Computed values

[r²SCAN] amorphous InGaZnO4 (cooled at 270 K/ps), Ga atom (bonded to 4 O; 3.77 Å from the defect) at an O vacancy (charge 0; the missing O was bonded to 2 In and 1 Ga; nearest metals Ga at 1.7 Å, In at 2.0 Å, In at 2.5 Å, Zn at 2.9 Å and In at 3.0 Å) (remark: not checked against measurements; a learned potential made the glass; with the core hole its sign may differ): initial-state Ga 1s core-level binding energy shift relative to the Ga average in the defect-free film = -0.03 eV, ΔE_B(Ga 1s, initial state) with respect to the same site in the defect-free cell = -0.06 eV